Simulation summary

[DFT (r2SCAN)] T′-lanthanum cuprate, -2% biaxial strain in the (001) plane (remark: doubtful): ρc (phonon-limited, 300 K) = 40850 μΩ-cm
[hybrid DFT (HSE06)] hexagonal LiVTe2 (P63/mmc), +2% biaxial strain in the (0001) plane, other dimensions held: calculated direct gap Eg,dir = 0.469 eV, energy relative to the unstrained structure = 7.351 meV/atom, average in-plane normal stress (+ tensile, − compressive) = 2.700 GPa
[DFT (r2SCAN)] tetragonal Si5CGe4 (I-4m2), at 6 GPa: V/N = 17.7 A^3/atom
[r2SCAN+D3(BJ)-ATM] CsKLiInCl6 (P3m1): ε∞ (isotropic average) = 2.728, mean long-wavelength refractive index = 1.652, birefringence n∥ − n⊥ relative to the optic axis = 0.005
[PET-MAD-S 1.6 (machine-learned potential)] GaAl2N2P (Cm): Debye temperature from elastic wave velocities = 670.0 K
[SevenNet-0 (machine-learned potential)] monoclinic HfZr2PtS8 (C2/m): minimum optical phonon frequency ω_min at the Γ point (imaginary modes negative) = 30.14 cm-1
[r2SCAN+rVV10] monoclinic SnMo2S5Se (Cm), -3% biaxial strain in the (001) plane, other dimensions held (remark: without LO-TO splitting): top zone-centre optical mode = 466 cm-1
[DFT-PBEsol] Sc2HfVO (P4/mmm) (remark: not the ground state): formation energy from the elements = -1.05 eV/atom
[DFT (r2SCAN)] monoclinic Pd3Si (C2/m): near-Fermi-level density of states (DOS, window half-width ≈ 0.4 eV) = 0.254 states/eV per atom
[MACE-MPA-0 (machine-learned potential)] tetragonal TaIrRhIn (I-4m2) (remark: without LO-TO splitting): top zone-centre optical mode = 191 cm-1
[DFT-PBEsol] tetragonal ordered Sn0.125Si0.875 (P-4m2), +1.2% biaxial strain in the (001) plane (remark: doubtful: the gap is so narrow that the bands may be crossed or inverted): calculated direct gap Eg,dir = 0.238 eV
[r2SCAN+rVV10] monoclinic Li4Sr3SnPbN6 (Cm) (remark: doubtful): harmonic mean of the directional hole effective masses = 0.683 m_e